First-principles data

the gas-phase dissociative electron attachment e⁻ + InMe2(OPh) → InMe2 + OPh⁻ | ωB97M-V//ωB97X-D3(BJ) (remark: not checked against measurements) | thermochemical onset at 0 K: 0.69 eV
gas-phase dissociative electron attachment e⁻ + LaMe → La⁻ + CH3 | B2GP-PLYP-D3(BJ)//ωB97X-D3(BJ) (remark: not checked against measurements; an atom's spin-orbit lowering may be too small) | thermochemical onset at 0 K: 2.37 eV
gas-phase dissociative ionization e⁻ + GeMe2I → GeMe2⁺ + I + 2 e⁻ | B2GP-PLYP-D3(BJ)//ωB97X-D3(BJ) (remark: not checked against measurements) | thermochemical onset at 0 K: 9.78 eV
gas-phase dissociative ionization e⁻ + Mo(NtBu)F2 → Mo(NtBu)F⁺ + F + 2 e⁻ | B2GP-PLYP-D3(BJ)//ωB97X-D3(BJ) (remark: not checked against measurements; spin-contaminated) | thermochemical onset at 0 K: 12.82 eV